First-principles data

- cubic Mn3NNi (Pm-3m, #221): DFT (PBEsol) spin polarization around the Fermi energy 4.15 %
- tetragonal Ag2CuTi (P4/mmm, #123), at 16 gigapascals: DFT (PBEsol) spin polarization around the Fermi energy 42.48 %
- tetragonal CCo2FeSn (P4/mmm, #123), (001) in-plane biaxial strain of +1.5%, no out-of-plane cell relaxation: DFT (PBE) (remark: doubtful) spin polarization around the Fermi energy -13.44 %
- tetragonal FeNbO6Pb2 (P4/mmm, #123), under biaxial strain of +1.2% in the (001) plane: DFT (PBE) (remark: not the ground state) spin polarization around the Fermi energy -43.01 %, highest spin magnetic moment among all atomic sites 3.486 μ_B, ΔE vs. the undeformed cell 2.922 meV atom⁻¹, direction-averaged in-plane stress σ_ip (positive for tension) 3.110 GPa; vs experiment: unstrained PbFe0.5Nb0.5O3 (alloy, rhombohedral perovskite, R3): ordered moment 0.8 μB (polycrystal, for Fe, 77 K, neutron diffraction)